First-principles data

At the r2SCAN level, ordered Hf0.5Ti1.5N (space group P-3m1, no. 164) shows an average QTAIM charge of Hf of 0.54 e, an average QTAIM charge of Ti of 1.09 e and an average QTAIM charge of N of -1.91 e.

At the r2SCAN level, Zn2K2O3 (space group P2_1/c, no. 14) shows an average QTAIM atomic volume of K of 17.9 Å^3, an average QTAIM atomic volume of Zn of 11.2 Å^3 and an average QTAIM atomic volume of O of 15.1 Å^3.